Computed values

## ScSF [Pmmn]
rev-vdW-DF2 results
calculated smallest direct gap: 2.085 eV